Computed values

Crystal, System, Functional, Remark, (+/−) CTL below the CBM [eV]
amorphous InGaZnO4 with one O atom replaced by Cl, "at an O site originally bonded to Ga at 1.83 Å, Ga at 1.85 Å, Zn at 1.96 Å", HSE06 (relaxed in HSE06), "a learned potential made the glass; not checked against measurements; one site in one model; the ion has left its site, so it's more like an interstitial near a neutral vacancy", -0.72